Calculated properties

GGA-PBEsol gives Na substituting for Zr in ZrTe [P-6m2] (2.78% Na) an average DOS within approximately ±0.4 eV of the Fermi level of 0.348 states/eV per atom.
optB88-vdW gives TiHfCN(1 1 0) [P4/mmm] (6.6 Å slab) (remark: doubtful: it includes the strain energy of another functional's geometry) a γ_surf of 1.84 J m-2.
r²SCAN gives Se-site Te (Te_{Se}) in chalcopyrite AgGaSe₂ (1/16 substitution) a substitutional energy of 0.51 eV.
r²SCAN gives Ni-site Au (Au_{Ni}) (site 1 of 2) in Ni₂CuAl [I-4m2] (1/16 substitution) an average DOS within approximately ±0.4 eV of the Fermi level of 0.631 states/eV per atom.
GGA-PBEsol predicts that Sr-site La (La_{Sr}) (site 2 of 2) in Sr₃NbAl₂O₉ [P-3m1] (16.7% La-doped) has an average DOS within approximately ±0.4 eV of the Fermi level of 0.285 states/eV per atom.
evGW@r²SCAN gives a neutral Al-on-Y antisite defect (Al_{Y}) (site 2 of 2) in Y₂Sc₃AlN₆ [Pm] (24-site supercell) a computed largest spacing between adjacent energy levels near the Fermi level of 1.632 eV and a computed highest occupied to lowest unoccupied eigenvalue gap of 1.632 eV.
GGA-PBEsol predicts that the (100) surface of Rh2PdSn [I4/mmm] (4.1 Å film) has a work function of 4.89 eV.
HSE predicts that a neutral Ni vacancy in Ca2NiSn2 [C2/m] (30-atom cell) has an average DOS within approximately ±0.4 eV of the Fermi level of 0.403 states/eV per atom.
sX-LDA predicts that CdSb₂ [P-3m1] (remark: doubtful) has a mean carrier speed at the Fermi energy of 8.469 10⁵ m/s.
r²SCAN gives Mg₃Cd₂Zn₃O₈ [P3m1] a cell length a of 3.313 Å and a length of lattice vector c of 21.62 Å.
HSE gives TaNbW₂ [Fm-3m] (remark: doubtful: it includes the strain energy of another functional's geometry) a ΔEf of -0.06 eV/atom.
r²SCAN gives Ru substituting for Fe in Mg2Fe3P [R-3m] (1 in 12) (remark: not the ground state) an average DOS within approximately ±0.4 eV of the Fermi level of 0.599 states/eV per atom, a spin polarisation of the electronic states near the Fermi level of -39.53 %, a total spin magnetic moment of the cell of 23.16 μ_B and a highest spin magnetic moment among all atomic sites of 2.357 μ_B.
rVV10 gives Hf-site K (K_{Hf}) (13-fold site) in Hf₃Te₂ [I4/mmm] (1/15 substitution) a substitutional energy of 2.15 eV.
DFT-LDA predicts that Zn substituting for Ge in L12 Ni3Ge [Pm-3m] (1 in 8) (remark: doubtful: it includes the strain energy of another functional's geometry) has a substitutional energy of 0.62 eV.
GGA-PBEsol predicts that a (010) film of ScAu5 (about 8 Å thick, with Ni for the outermost Au) has a net magnetization of 0.04 μB/atom.
r²SCAN predicts that Sr2Cu3S5 [Immm] has an average DOS within approximately ±0.4 eV of the Fermi level of 0.380 states/eV per atom.
GGA-PBEsol predicts that Mg4Au2In [R-3m] has a bulk modulus K of 63 GPa.
DFT-LDA predicts that Li₄ZrTiO₆ [C2] (remark: doubtful: it includes the strain energy of another functional's geometry) has a ΔEf of -2.99 eV/atom.
HSE gives YSc₂InN₄ [Pmmm] a computed largest spacing between adjacent energy levels near the Fermi level of 1.722 eV and a computed highest occupied to lowest unoccupied eigenvalue gap of 1.722 eV.
r²SCAN+D3(BJ) predicts that a 2D form of Pt₄S₃Se₃Te₂ [Cm] (2 ML) (remark: doubtful: the gap is so narrow that the bands may be crossed or inverted) has a computed band gap Eg of 0.11 eV.
optPBE-vdW predicts that Co-site Zn (Zn_{Co}) in RuFeCoGa [F-43m] (12.5% Zn-doped) has an average DOS within approximately ±0.4 eV of the Fermi level of 0.634 states/eV per atom, a spin polarisation of the electronic states near the Fermi level of 2.41 %, a total spin magnetic moment of the cell of 34.92 μ_B and a highest spin magnetic moment among all atomic sites of 2.846 μ_B.
rVV10 gives VSnS4 [P2/c] a cell length a of 5.709 Å, a cell parameter along the b axis of 7.319 Å, a length of lattice vector c of 6.090 Å, a mass density of 3.888 g cm⁻³, an average nearest-neighbor distance of 2.416 Å and a lattice parameter β (conventional cell) of 90.93 °.
r²SCAN predicts that LaAu4 [I4/mmm] has a cell length a of 6.652 Å, a length of lattice vector c of 4.914 Å, a mass density of 14.16 g cm⁻³, an average nearest-neighbor distance of 2.775 Å and a closest atom–atom distance of 2.679 Å.
SevenNet-0 (machine-learned potential) gives ScTiNi [P-62m] an average volume per atom of 16.9 A^3/atom.
r²SCAN-L gives Sc6CuAuAl4 [I4/mmm] an average DOS within approximately ±0.4 eV of the Fermi level of 0.689 states/eV per atom.
LDA+U gives the (100) surface of TiVO4 [I41md] (9.7 Å film) (remark: doubtful: it includes the strain energy of another functional's geometry) a γ_surf of 0.91 J m-2.
DFT-LDA predicts that Ir-site Rh (Rh_{Ir}) in A15 Mo₃Ir (1/8 substitution) has an average DOS within approximately ±0.4 eV of the Fermi level of 1.109 states/eV per atom.
rev-vdW-DF2 gives neutral interstitial Li (Liᵢ) in Ge₆STe₅ [P1] (24-site supercell) a computed largest spacing between adjacent energy levels near the Fermi level of 0.265 eV and a computed highest occupied to lowest unoccupied eigenvalue gap of 0.000 eV.
r²SCAN+SOC gives the (001) surface of LaZnAl [C2/m] (10.9 Å film) an average DOS within approximately ±0.2 eV of the Fermi level of 0.536 states/eV per atom.
r²SCAN predicts that the (101) surface of rutile WO2 [P42/mnm] (9.4 Å film) has a work function of 3.86 eV. Measurements on WO2 (P21/c) find a work function of 4.95 eV.
optB88-vdW predicts that a 2D form of Sc₂SbAsSTe₅ has an alloy formation energy referenced to the corresponding Sc₂Sb₂STe₅ and Sc₂As₂STe₅ sheets of 7.742 meV/atom.
GGA-PBEsol predicts that Y₂Se₃(0 0 1) [Fddd] (6.0 Å slab) has an ionisation energy of 4.95 eV.